formula; space group; method; remark; mixing enthalpy with respect to Ibam Cs2CaTe2 and Ibam Cs2CaS2 [meV per atom]
Cs2CaTeS; Ima2; r²SCAN+D3(BJ)-ATM; doubtful: the cell and its end members may not have kept one structure; 10.24